First-principles data

The (010) surface of orthorhombic PtSi in Pnma (3.6 Å film) was studied in DFT-PBEsol, where its surface energy equals 1.38 J/m². Within MACE-MPA-0 (machine-learned potential), the TiNbO4 (100) surface in No. 113 (4.7 Å thin film) is found to have a surface energy of 0.77 J/m². the CaGa2 (10-10) surface in No. 194 (7.7 Å thin film) was studied in DFT-r2SCAN, where its surface energy equals 1.48 J/m². Within DFT-PBEsol, the (010) surface of marcasite-type FeSe2 in Pnnm (14.5 Å film) (remark: doubtful: it includes the strain energy of another functional's geometry) is found to have a surface energy of 1.24 J/m². The (11-20) surface of HfZrVN3 in P3m1 (9.5 Å film) was studied in DFT-r2SCAN (remark: doubtful: it includes the strain energy of another functional's geometry), where its surface energy equals 2.46 J/m². Within DFT-r2SCAN, the ScMn2 Laves phase (10-10) surface (12.6 Å thin film) (remark: doubtful: it includes the strain energy of another functional's geometry) is found to have a surface energy of 2.05 J/m². Within MACE-MPA-0 (machine-learned potential), the Ni2Al5 (11-20) surface in No. 166 (5.6 Å thin film) is found to have a surface energy of 1.23 J/m². the ScAu2 (001) surface in No. 139 (17.6 Å thin film) was studied in PET-OMAD-S (machine-learned potential), where its surface energy equals 1.56 J/m². the B27 titanium monosilicide (010) surface (7.3 Å thin film) was studied in DFT-PBEsol (remark: doubtful: it includes the strain energy of another functional's geometry), where its surface energy equals 2.15 J/m². Within DFT-PBE, the (100) surface of ZrTiO4 (zirconium titanate) in No. 5 (7.3 Å thin film) (remark: doubtful: it includes the strain energy of another functional's geometry) is found to have a surface energy of 0.84 J/m². the ilmenite-type zinc metastannate (0001) surface in No. 148 (14.0 Å thin film) was studied in PET-OMAD-S (machine-learned potential), where its surface energy equals 0.46 J/m². Within DFT-PBEsol, the (001) surface of WGe2 (tungsten digermanide) in No. 139 (4.1 Å thin film) is found to have a surface energy of 1.73 J/m². Within PET-OMat-S (machine-learned potential), the (010) surface of Fe3Co in Immm (4.0 Å film) is found to have a surface energy of 2.43 J/m². The (100) surface of TaVN in P4/nmm (4.6 Å film) was studied in PET-OMat-S (machine-learned potential), where its surface energy equals 2.68 J/m². Within PW91, the TiCd (100) surface in No. 129 (10.0 Å thin film) (remark: doubtful: it includes the strain energy of another functional's geometry) is found to have a surface energy of 1.26 J/m². the Ga3As2Sb (010) surface in No. 44 (18.5 Å thin film) was studied in revPBE (remark: doubtful: it includes the strain energy of another functional's geometry), where its surface energy equals 0.50 J/m². the half-Heusler titanium cobalt antimonide (110) surface (10.4 Å thin film) was studied in DFT-r2SCAN, where its surface energy equals 1.92 J/m². the TaWN2 (11-20) surface in No. 187 (5.8 Å thin film) was studied in DFT-r2SCAN, where its surface energy equals 2.41 J/m². the BiSb3 (11-20) surface in No. 160 (4.4 Å thin film) was studied in PET-MAD-S 1.6 (machine-learned potential), where its surface energy equals 0.29 J/m². The (001) surface of In in Fm-3m (9.2 Å film) was studied in DFT-PBE (remark: doubtful: it includes the strain energy of another functional's geometry), where its surface energy equals 0.23 J/m². Experimentally, In (I4/mmm) has a mean surface energy of 0.63 J/m² (generally measured just below melting point). The (11-20) surface of CaMgSi (calcium magnesium silicide) in No. 187 (6.9 Å thin film) was studied in DFT-PBEsol, where its surface energy equals 1.00 J/m². Within DFT-PBEsol, the (110) surface of beta-brass (CuZn) (12.4 Å thin film) is found to have a surface energy of 1.41 J/m². the cristobalite-type germanium dioxide (001) surface in No. 92 (7.3 Å thin film) was studied in SCAN (remark: doubtful: it includes the strain energy of another functional's geometry), where its surface energy equals 1.65 J/m². Within PET-OMat-S (machine-learned potential), the NiCu2 (010) surface in No. 71 (14.1 Å thin film) is found to have a surface energy of 1.91 J/m².